{"compound": "thallium tin bromide Tl₂SnBr₆", "space_group": "Fm3̄m", "method": "PBEsol", "calculated E_g [eV]": 0.87}
{"compound": "CuSnBi", "space_group": "R-3m", "system": "at 6 GPa", "method": "HISS", "calculated E_g [eV]": 0.00}
{"compound": "cubic BaTiO₃", "space_group": "Pm3̄m", "method": "M08-SO", "calculated E_g [eV]": 6.33, "observed": "band gap = 3.41 eV (thermal gap from high-temperature equilibrium conductivity (above 600 C), conductivity minimum vs PO2)"}
{"compound": "gallium scandium oxide GaScO₃", "space_group": "Cmcm", "system": "on the lattice of GaAlO3", "method": "HSE06", "calculated E_g [eV]": 4.89}